Task: estimate the a symmetry test for polarity (on r2SCAN's structure) result for FeO (C2/m).
Answer: ideal switching field 0 MV/cm

Task: estimate the a symmetry test for polarity (on r2SCAN+D4's structure) result for Bi₂Ge₄Se₇ (R3̄m, rhombohedral).
Answer: ideal switching field 0 MV/cm

Q: What does a symmetry test for polarity (on r2SCAN+U's structure) give for orthorhombic LaFeO₃ (Pnma, orthorhombic)?
A: The ideal switching field is 0 MV/cm.

Task: estimate the a symmetry test for polarity (on r2SCAN's structure) result for cubic SrTiO₃.
Answer: ideal switching field 0 MV/cm

Task: estimate the a switching path (energies and Berry phases in r2SCAN+U) result for Bi8Fe5Cr3O24 (P1).
Answer: ideal switching field 21.1 MV/cm

Q: What does a switching path (energies and Berry phases in r2SCAN) give for Rb3Bi2SbF12 (Pna21)?
A: The ideal switching field is 15.1 MV/cm.

Q: What does a switching path (energies and Berry phases in r2SCAN+U) give for MoO₃ (Pna2₁, orthorhombic)?
A: The ideal switching field is 3.2 MV/cm.

Q: What does a switching path (energies and Berry phases in r2SCAN+U) give for koechlinite (Bi₂MoO₆)?
A: The ideal switching field is 12.0 MV/cm.